With r2SCAN+rVV10, we obtain for RuCp2 on bare InAs(110) (molecular adsorption, coverage 0.64 nm⁻²) a min. d(C–In), adsorbate C to surface In of 2.78 Å, a maximum change in Ru–C bond length upon adsorption of -0.016 Å and a maximum adsorption-induced C–C bond length change of 0.014 Å.